Computed values

Q: What does r2SCAN+rVV10, against HSE06's band edges give for the H_i defect in Be2HgTe3 [Cmc21]?
A: The defect's donor level, below the conduction-band bottom is 1.45 eV, the defect's acceptor level, above the valence-band top is 0.36 eV, the defect's deepest level, from the nearer band edge is 0.36 eV and the formation energy of interstitial H⁺ at the valence-band top is 1.39 eV.

Task: estimate the r2SCAN, against HSE06's band edges result for the Na_i defect in B2BeO4 [R-3].
Answer: defect's donor level, below the conduction-band bottom 1.90 eV, defect's acceptor level, above the valence-band top 7.83 eV and defect's deepest level, from the nearer band edge 1.90 eV

Q: What does r2SCAN+rVV10, against HSE06's band edges give for interstitial H in Zr2O2SeS [P4/nmm]?
A: The defect's donor level, below the conduction-band bottom is 0.05 eV, the defect's acceptor level, above the valence-band top is 1.30 eV, the defect's deepest level, from the nearer band edge is 0.05 eV and the formation energy of interstitial H⁺ at the valence-band top is 1.38 eV.

Q: What does r2SCAN+rVV10, against HSE06's band edges give for the S_Cl defect in Cl2InLi3Se2 [P-4m2]?
A: The defect's donor level, below the conduction-band bottom is 2.32 eV.

Task: estimate the r2SCAN, against HSE06's band edges result for the P_S defect in CuGaS4Sn [I-4].
Answer: defect's donor level, below the conduction-band bottom 1.73 eV, defect's acceptor level, above the valence-band top 1.15 eV and defect's deepest level, from the nearer band edge 0.94 eV

Task: estimate the r2SCAN+rVV10, against HSE06's band edges result for interstitial H in Be2SnSiAs4 [Pc].
Answer: defect's donor level, below the conduction-band bottom 0.85 eV, defect's acceptor level, above the valence-band top 0.60 eV, defect's deepest level, from the nearer band edge 0.60 eV and formation energy of interstitial H⁺ at the valence-band top 1.32 eV

Task: estimate the r2SCAN, against HSE06's band edges result for the Li_Zn defect in ClPZn2 [I-42d].
Answer: defect's donor level, below the conduction-band bottom 1.72 eV, defect's acceptor level, above the valence-band top 1.22 eV and defect's deepest level, from the nearer band edge 1.22 eV

Task: estimate the r2SCAN, against HSE06's band edges result for the H_i defect in ordered Ge0.25Si0.75C [I-42m].
Answer: defect's donor level, below the conduction-band bottom 0.57 eV, defect's acceptor level, above the valence-band top 1.78 eV, defect's deepest level, from the nearer band edge 0.57 eV and formation energy of interstitial H⁺ at the valence-band top, from H2 gas 1.32 eV

Q: What does r2SCAN, against HSE06's band edges give for the P_S defect in Cd3Ga2S6 [Fdd2]?
A: The defect's donor level, below the conduction-band bottom is 1.57 eV, the defect's acceptor level, above the valence-band top is 1.59 eV, the defect's deepest level, from the nearer band edge is 0.99 eV, the peak energy of the acceptor's emission is 1.02 eV and the defect's classical barrier to capture is 0.46 eV.

Q: What does r2SCAN, against HSE06's band edges give for interstitial H in B2AsP [I-42d]?
A: The defect's donor level, below the conduction-band bottom is 0.79 eV, the defect's acceptor level, above the valence-band top is 1.08 eV, the defect's deepest level, from the nearer band edge is 0.79 eV and the formation energy of interstitial H⁺ at the valence-band top is 2.31 eV.

Task: estimate the r2SCAN+rVV10, against HSE06's band edges result for the H_i defect in ordered BSe0.5S0.5 [R3m].
Answer: defect's donor level, below the conduction-band bottom 1.60 eV, defect's acceptor level, above the valence-band top 1.19 eV, defect's deepest level, from the nearer band edge 1.19 eV and formation energy of interstitial H⁺ at the valence-band top 1.39 eV

Task: estimate the r2SCAN+rVV10, against HSE06's band edges result for the H_i defect in HfS3Sn [Pnma].
Answer: defect's donor level, below the conduction-band bottom 0.39 eV, defect's acceptor level, above the valence-band top 1.28 eV and defect's deepest level, from the nearer band edge 0.39 eV

Q: What does r2SCAN, against HSE06's band edges give for the Te_I defect in Al2I3P [I-42d]?
A: The defect's donor level, below the conduction-band bottom is 2.64 eV, the defect's acceptor level, above the valence-band top is 1.03 eV, the defect's deepest level, from the nearer band edge is 1.03 eV, the peak energy of the acceptor's emission is 1.44 eV and the defect's classical barrier to capture is 1.35 eV.

Q: What does r2SCAN, against HSE06's band edges give for the N_O defect in double perovskite Ba2O6ScTa [Fm-3m]?
A: The defect's donor level, below the conduction-band bottom is 3.16 eV, the defect's acceptor level, above the valence-band top is 1.84 eV and the depth of N's deepest level is 1.84 eV.

Q: What does a hydrogen-like model (on r2SCAN's band mass) give for interstitial Au in MgZnGeO4 [P4122] (remark: a hydrogen-like estimate)?
A: The defect's donor level, below the conduction-band bottom is 0.05 eV.

Q: What does r2SCAN, against HSE06's band edges give for the H_i defect in BaGaI3 [Pnma]?
A: The defect's donor level, below the conduction-band bottom is 1.86 eV, the defect's acceptor level, above the valence-band top is 0.58 eV, the defect's deepest level, from the nearer band edge is 0.58 eV and the formation energy of interstitial H⁺ at the valence-band top is 0.97 eV.

Task: estimate the r2SCAN, against HSE06's band edges result for the S_Si defect in ordered Hf0.5Zr0.5SiO4 [I-4m2].
Answer: defect's donor level, below the conduction-band bottom 2.61 eV, defect's acceptor level, above the valence-band top 4.78 eV and defect's deepest level, from the nearer band edge 2.61 eV

Q: What does r2SCAN, against HSE06's band edges give for the H_i defect in OSb2Sr4 [I4mm]?
A: The defect's donor level, below the conduction-band bottom is 0.97 eV, the defect's acceptor level, above the valence-band top is 0.60 eV, the defect's deepest level, from the nearer band edge is 0.60 eV and the formation energy of interstitial H⁺ at the valence-band top is 0.79 eV.

Q: What does r2SCAN, against HSE06's band edges give for the Ni_Ti defect in Al2N4TiZn [Pc]?
A: The defect's donor level, below the conduction-band bottom is 3.54 eV, the defect's acceptor level, above the valence-band top is 1.22 eV and the depth of Ni's deepest level is 1.36 eV.

Task: estimate the r2SCAN+rVV10, against HSE06's band edges result for the P_S defect in silicon(IV) sulfide (SiS2) [P42/nmc].
Answer: defect's donor level, below the conduction-band bottom 1.73 eV, dopant acceptor level above the valence-band top 1.83 eV and defect's deepest level, from the nearer band edge 0.84 eV

Task: estimate the r2SCAN, against HSE06's band edges result for the Sb_S defect in AlCuS4Zn2 [Pc].
Answer: defect's donor level, below the conduction-band bottom 2.59 eV, height of Sb's acceptor level above the valence-band top 1.55 eV and defect's deepest level, from the nearer band edge 1.55 eV

Task: estimate the r2SCAN, against HSE06's band edges result for the H_i defect in AlAs4HgInSi [I-4].
Answer: defect's donor level, below the conduction-band bottom 0.07 eV, defect's acceptor level, above the valence-band top 1.00 eV, defect's deepest level, from the nearer band edge 0.07 eV and formation energy of interstitial H⁺ at the valence-band top 0.73 eV

Task: estimate the r2SCAN, against HSE06's band edges result for the H_i defect in MgMoN2 [P63/mmc].
Answer: defect's donor level, below the conduction-band bottom 0.18 eV, defect's deepest level, from the nearer band edge 0.18 eV and formation energy of interstitial H⁺ at the valence-band top 2.60 eV

Task: estimate the r2SCAN, against HSE06's band edges result for interstitial Ag in La2MgTiO6 [P21/c].
Answer: defect's donor level, below the conduction-band bottom 0.56 eV and defect's deepest level, from the nearer band edge 1.58 eV

Task: estimate the r2SCAN+rVV10, against HSE06's band edges result for interstitial H in Cu2ZnSiTe4 [I-4].
Answer: defect's donor level, below the conduction-band bottom 0.94 eV, defect's acceptor level, above the valence-band top 0.33 eV, defect's deepest level, from the nearer band edge 0.33 eV and formation energy of interstitial H⁺ at the valence-band top 1.50 eV

Task: estimate the r2SCAN, against HSE06's band edges result for N on S's site in MgS [P63/mmc].
Answer: defect's donor level, below the conduction-band bottom 3.19 eV, height of N's acceptor level above the valence-band top 1.08 eV and defect's deepest level, from the nearer band edge 1.08 eV

Q: What does r2SCAN, against HSE06's band edges give for interstitial H in Cu3ScS3 [P-31m]?
A: The defect's donor level, below the conduction-band bottom is 0.78 eV, the defect's deepest level, from the nearer band edge is 0.78 eV, the defect's acceptor level, above the valence-band top is 1.21 eV and the formation energy of interstitial H⁺ at the valence-band top is 0.97 eV.

Task: estimate the r2SCAN, against HSE06's band edges result for the Na_Ca defect in Ba4Ca8F3H21 [P-62m].
Answer: defect's donor level, below the conduction-band bottom 1.76 eV, defect's acceptor level, above the valence-band top 2.14 eV and defect's deepest level, from the nearer band edge 1.76 eV

Q: What does r2SCAN, against HSE06's band edges give for the H_i defect in rock salt strontium polonide?
A: The defect's donor level, below the conduction-band bottom is 1.32 eV, the defect's acceptor level, above the valence-band top is 0.95 eV, the defect's deepest level, from the nearer band edge is 0.95 eV and the formation energy of interstitial H⁺ at the valence-band top is 1.20 eV.

Q: What does r2SCAN, against HSE06's band edges give for the H_i defect in BaC8N8Pt2Rb2 [P4/mmm]?
A: The defect's donor level, below the conduction-band bottom is 1.25 eV and the defect's deepest level, from the nearer band edge is 1.25 eV.

Task: estimate the r2SCAN+rVV10, against HSE06's band edges result for interstitial H in K2PdTe2 [Immm].
Answer: defect's donor level, below the conduction-band bottom 0.41 eV, defect's acceptor level, above the valence-band top 0.53 eV, defect's deepest level, from the nearer band edge 0.41 eV and formation energy of interstitial H⁺ at the valence-band top 1.27 eV

Q: What does r2SCAN, against HSE06's band edges give for the Te_Sr defect in Sc2Se4Sr [P2/m]?
A: The defect's donor level, below the conduction-band bottom is 1.36 eV, the defect's acceptor level, above the valence-band top is 0.78 eV and the defect's deepest level, from the nearer band edge is 0.78 eV.